With r2SCAN+rVV10, we obtain for a neutral Cs monovacancy (next to 2 Br and 4 Cl) in ordered CsCl0.75Br0.25 (space group Pm-3m) (32-atom cell) a largest atomic spin magnetic moment of 0.168 Bohr magnetons.

With r2SCAN+SOC, we obtain for MgAu5Cu4 (space group P4/mmm) a N(E) within ~0.2 eV of EF of 0.300 states/eV per atom.

With vdW-DF, we obtain for AlB3P2As2 (space group P3m1) (remark: doubtful: it includes the strain energy of another functional's geometry) a heat of formation of -0.1 eV atom⁻¹.

Calculations on BaSr2Ag3O6 (space group C2/m) with LDA (remark: doubtful: it includes the strain energy of another functional's geometry) yield a heat of formation of -1.8 eV atom⁻¹.

Calculations on a substitutional Au impurity at the Pd site in ScPtPdNi (space group Pmmm) (1 in 8) with PBEsol yield an energy of substitution of 0.1 eV.

With PBEsol+SOC, we obtain for Co substituting for Sn in rutile SnO2 (space group P42/mnm) (1 in 8) a net spin magnetization integrated over the cell of 1.001 Bohr magnetons, a largest atomic spin magnetic moment of 0.727 Bohr magnetons and a largest absolute orbital contribution to an atom's magnetic moment of 0.067 Bohr magnetons.

Calculations on the (10-10) face of UBi2O6 (space group P-3m1) (10.0 Å film) with PBEsol yield an E_vac − E_CBM of 4.5 eV.

With vdW-DF3-opt1, we obtain for Au substituting for Cu in AgCu2PS4 (space group Pmn21) (1 in 8) a calculated largest spacing between adjacent energy levels near the Fermi level of 1.167 eV and a calculated occupied-unoccupied gap of 1.167 eV.

Calculations on Sc2PbZrO6 (space group Pmn21) with r2SCAN+SOC yield a calculated largest spacing between adjacent energy levels near the Fermi level of 3.217 eV and a calculated occupied-unoccupied gap of 3.217 eV.

Calculations on La2Pt3PdSn2 (space group P3m1) with rev-vdW-DF2 yield a N(E) within ~0.4 eV of EF of 0.601 states/eV per atom.

Calculations on Cu3Au-type Ag3Au with r²SCAN yield an a of 4.110 Å, a density ρ of 12.46 g/cm3, a mean nearest-neighbour distance of 2.906 Å and an average distance between Au and its 12 nearest neighbours of 2.906 Å.

Calculations on a neutral Pt monovacancy (site 3 of 4) in Sc2TiPt9 (space group P4/mmm) (24-atom cell) with rev-vdW-DF2 yield a N(E) within ~0.4 eV of EF of 0.533 states/eV per atom.